Simulation summary

Task: estimate the PET-OMat-S (machine-learned potential) result for Sc3In5BAl3N12 [P31m, trigonal].
Answer: Voigt–Reuss–Hill shear modulus 60.84 GPa, Hill Young's modulus EH 160.3 GPa, elastic stiffness coefficient c11 245.9 GPa, elastic stiffness coefficient c12 103.6 GPa, elastic stiffness coefficient c13 94.52 GPa and elastic stiffness coefficient c33 237.8 GPa

Task: estimate the DFT-PBE result for HfO2(100) surface [P42/nmc, tetragonal] (21.6 Å film).
Answer: VBM depth below vacuum 5.8 eV